{"formula": "free-standing cubic (P-43m) HfO2(111) slab with 3 cation layers", "case": "bare, held to its symmetry", "xc": "r²SCAN+rVV10", "remark": "not checked against measurements; keeps its phase only while its symmetry is held", "average bond length of 3-fold coordinated O at the surface with the higher vacuum level [Å]": 2.21, "avg. O Bader charge (bound to 3 cations, higher-E_vac face) [e]": -1.35, "average bond length of 4-fold coordinated O at the surface with the higher vacuum level [Å]": 2.18, "avg. O Bader charge (bound to 4 cations, higher-E_vac face) [e]": -1.34}